First-principles data

r2SCAN gives HfSi₂GeSe₈ (space group #35) a frequency of the lowest Γ-point optical mode (negative values denote imaginary frequencies) of -109.9 cm-1.
PBEsol predicts that Ba₃S₂Se (space group #164) has a frequency of the lowest Γ-point optical mode (negative values denote imaginary frequencies) of 63.46 cm-1, an average high-frequency dielectric constant of 5.189, a zero-frequency electronic refractive index (directional average) of 2.278 and an optical birefringence (extraordinary minus ordinary) of -0.003.
r2SCAN predicts that Al6P5As (space group C222) (at 1 GPa) has a frequency of the lowest Γ-point optical mode (negative values denote imaginary frequencies) of 120.5 cm-1, a mean κ_lat (T = 300 K) of 51.81 W/mK and a Tr(κL)/3 at 300 K with zero isotopic mass variance of 51.81 W/mK.
PBEsol predicts that Cd2HgZn3Se6 (space group P3m1) has a frequency of the lowest Γ-point optical mode (negative values denote imaginary frequencies) of 19.86 cm-1, a mean κ_lat (T = 300 K) of 2.118 W/mK, an in-plane (⊥ c) lattice thermal conductivity at 300 K of 2.557 W/mK and a Tr(κL)/3 at 300 K with zero isotopic mass variance of 2.155 W/mK.